Calculated properties

We ran PBE+U on Li6VPO8 in Pm (remark: doubtful: it includes the strain energy of another functional's geometry) and found that its ΔE_mix vs. Pmn21 Li3VO4 and Pmn21 Li3PO4 is 2.688 meV/atom.